r²SCAN run on InAs (Pa-3) finished: lowest q = 0 optical phonon frequency ν_opt (minus sign if imaginary) = 48.94 cm^-1